Calculated properties

Compound & Case & Method & Remark & Result \\
\hline
In on P's site near the interface of Al2O3 on In-terminated InP(001) & 4.7 Å into the InP from interface 2, the lower cation-terminated (001) face of InP against Al2O3, at a site bonded to 4 In & TASK & one site in one model; a metastable level in HSE06; includes a wider rearrangement of the stack; not converged with the cell's size; the same calculation in HSE06 missed its lab check & trap energy E$_T$ − E$_V$ for the +3/+1 transition, with respect to the InP valence band 0.19 eV \\
interfacial In dangling bond backed by two P and one O, with F added, in HfO$_2$ on In-terminated InP(001) & InP side of interface 2 with HfO$_2$ (lower InP(001) face, cation-terminated), distance 1.0 Å & TASK & one site in one model; a lower structure may be missing; the passivant doesn't stay bonded at the defect; the defect moves or rebonds away from this site; its depth differs with its charge; the same calculation in HSE06 missed its lab check & trap energy E$_T$ − E$_V$ for the +2/0 transition, with respect to the InP valence band 0.50 eV \\
an As vacancy near the interface of pseudomorphic In0.5Ga0.5As on InP(001) & 0.8 Å into the In0.5Ga0.5As from interface 1, at a site bonded to 1 Ga + 3 In & HSE06 & one site in one model; one charge is only metastable; this method missed its lab check & trap energy E$_T$ − E$_V$ for the +3/+1 transition, with respect to the InP valence band 0.19 eV; conduction band minimum of InP minus the (+3/+1) charge transition level 1.13 eV; trap energy E$_T$ − E$_V$ for the +2/+1 transition, with respect to the In$_{0.5}$Ga$_{0.5}$As valence band -0.50 eV; conduction band minimum of In$_{0.5}$Ga$_{0.5}$As minus the (+2/+1) charge transition level 1.02 eV; trap energy E$_T$ − E$_V$ for the +2/+1 transition, with respect to the InP valence band -0.04 eV; conduction band minimum of InP minus the (+2/+1) charge transition level 1.36 eV \\